Calculated properties

Within MACE-MPA-0 (machine-learned potential), Ta4Nb3 (P6/mmm) (-1.2% biaxial strain in the (0001) plane) (remark: without LO-TO splitting) is found to have a highest zone-center phonon frequency of 314 cm-1. InAl2NAs2 (I-4m2) (+1% biaxial strain in the (001) plane) was studied in r²SCAN (remark: without LO-TO splitting), where its highest zone-center phonon frequency equals 454 cm-1. tetragonal Ti$_3$Sr$_4$O$_{10}$ (No. 139) (+0.5% (001) biaxial strain) was studied in GGA-PBEsol (remark: without LO-TO splitting), where its highest zone-center phonon frequency equals 736 cm-1. Within HSE, tetragonal Ag$_2$CuCa$_3$ (No. 123) (remark: without LO-TO splitting) is found to have a highest zone-center phonon frequency of 163 cm-1. tetragonal Zn$_2$MgBeTe$_4$ (No. 111) was studied in r²SCAN (remark: without LO-TO splitting), where its highest zone-center phonon frequency equals 401 cm-1. Within r²SCAN, tetragonal SnAg$_2$BeTe$_4$ (No. 121) (remark: without LO-TO splitting) is found to have a highest zone-center phonon frequency of 441 cm-1. ScIn3GaN5 (R3m) (-1.5% biaxial strain in the (0001) plane) was studied in r²SCAN (remark: without LO-TO splitting), where its highest zone-center phonon frequency equals 701 cm-1. Within GGA-PBEsol, monoclinic AlWO$_4$ (No. 12) (remark: without LO-TO splitting) is found to have a highest zone-center phonon frequency of 874 cm-1. Within MACE-MPA-0 (machine-learned potential), beta-HfBaP$_2$O$_8$ (remark: without LO-TO splitting) is found to have a highest zone-center phonon frequency of 1145 cm-1. rhombohedral CdPb$_6$STe$_6$ (No. 160) (+1.5% biaxial strain parallel to (0001), zero out-of-plane strain) was studied in MACE-MPA-0 (machine-learned potential) (remark: without LO-TO splitting), where its highest zone-center phonon frequency equals 200 cm-1. Within GGA-PBEsol, RuNi2Cu (P-6m2) (+0.5% biaxial strain in the (11-20) plane) (remark: without LO-TO splitting) is found to have a highest zone-center phonon frequency of 282 cm-1. Within PET-MAD-S 1.6 (machine-learned potential), rhombohedral Ba$_2$BN$_2$H (No. 166) (remark: without LO-TO splitting) is found to have a highest zone-center phonon frequency of 1715 cm-1. tetragonal Ba$_2$SeH$_2$ (No. 139) (+1% (100) biaxial strain) was studied in r²SCAN (remark: without LO-TO splitting), where its highest zone-center phonon frequency equals 843 cm-1. B5N4Sb (I-4) was studied in PET-MAD-S 1.6+D3(BJ) (machine-learned potential) (remark: without LO-TO splitting), where its highest zone-center phonon frequency equals 1029 cm-1. Ga2SiS (I-42d) was studied in PET-OMAD-S+D3(BJ) (machine-learned potential) (remark: without LO-TO splitting), where its highest zone-center phonon frequency equals 416 cm-1. monoclinic Be$_2$Ba$_3$As$_4$ (No. 12) was studied in r²SCAN (remark: without LO-TO splitting), where its highest zone-center phonon frequency equals 440 cm-1. hexagonal ordered Mg$_{0.5}$Zn$_{0.5}$O (No. 187) (+1.6% [1-100] uniaxial strain) was studied in GGA-PBEsol (remark: without LO-TO splitting), where its highest zone-center phonon frequency equals 503 cm-1. triclinic Zn$_4$SeS$_3$F$_4$ (No. 1) was studied in r2SCAN+D3(BJ) (remark: without LO-TO splitting), where its highest zone-center phonon frequency equals 525 cm-1. orthorhombic CuAuS (No. 63) was studied in N12 (remark: without LO-TO splitting), where its highest zone-center phonon frequency equals 355 cm-1. Within GFN1-xTB (tight binding), monoclinic Ge$_3$Si$_6$C (No. 8) (remark: without LO-TO splitting) is found to have a highest zone-center phonon frequency of 467 cm-1. tetragonal Ni$_2$RhTa (No. 119) was studied in GGA-PBEsol (remark: without LO-TO splitting), where its highest zone-center phonon frequency equals 241 cm-1. c-TiS$_2$ was studied in vdW-DF2 (remark: without LO-TO splitting), where its highest zone-center phonon frequency equals 351 cm-1. Within HSE, hexagonal GaPtHf (No. 194) (remark: without LO-TO splitting) is found to have a highest zone-center phonon frequency of 229 cm-1. Within MACE-MPA-0 (machine-learned potential), orthorhombic SnSr$_2$O$_4$ (No. 64) (pressure: 5 GPa) (remark: without LO-TO splitting) is found to have a highest zone-center phonon frequency of 766 cm-1. cubic SnTi$_3$ (No. 221) (+1.6% biaxial strain parallel to (001), zero out-of-plane strain) was studied in BEEF-vdW (remark: without LO-TO splitting), where its highest zone-center phonon frequency equals 233 cm-1. trigonal HgSiAsH (No. 156) was studied in rev-vdW-DF2 (remark: without LO-TO splitting), where its highest zone-center phonon frequency equals 2075 cm-1. Within GGA-PBEsol, orthorhombic ordered Hg$_{0.75}$Zn$_{0.25}$S$_{0.5}$Te$_{0.5}$ (No. 25) (remark: without LO-TO splitting) is found to have a highest zone-center phonon frequency of 252 cm-1. Within r²SCAN, tetragonal Hg$_3$SeTe$_2$ (No. 119) (-1.5% [100] uniaxial strain) (remark: without LO-TO splitting) is found to have a highest zone-center phonon frequency of 149 cm-1. rhombohedral CdPbAg$_2$Cl$_6$ (No. 146) was studied in HSE (remark: without LO-TO splitting), where its highest zone-center phonon frequency equals 242 cm-1. BaCuSn (P63/mmc) was studied in GGA-PBEsol (remark: without LO-TO splitting), where its highest zone-center phonon frequency equals 184 cm-1. tetragonal Cu$_2$AgAsO$_4$ (No. 121) was studied in GGA-PBEsol (remark: without LO-TO splitting), where its highest zone-center phonon frequency equals 671 cm-1. Within DFT-LDA, tetragonal Pd$_4$Au (No. 139) (remark: without LO-TO splitting) is found to have a highest zone-center phonon frequency of 210 cm-1.